Compound  System  Functional  Remark  Highest harmonic vibrational frequency of H [cm^-1]  net atomic charge of H from Bader analysis [e]
interstitial H in amorphous InGaZnO4 (cooling rate of 3 × 10¹² K/s)  charge -1, with H bonded to Zn at 1.76 Å, In at 1.98 Å, Zn at 2.12 Å, and 2.52 Å from the nearest O  DFT (r2SCAN)  a learned potential made the glass; this method's wavenumbers just missed their lab check  1223  -0.46